Task: estimate the DFT-PBEsol result for Ag2ICl (space group P4/mmm) (remark: doubtful: the cell and its end members may not have kept one structure).
Answer: ΔH_mix relative to AgCl (Fm-3m) and AgI (Fm-3m) 20.93 meV/atom

Task: estimate the vdW-DF-cx result for Ag4ICl3 (space group Pm-3m) (remark: doubtful: it includes the strain energy of another functional's geometry).
Answer: ΔH_mix relative to AgCl (Fm-3m) and AgI (Fm-3m) 16.70 meV/atom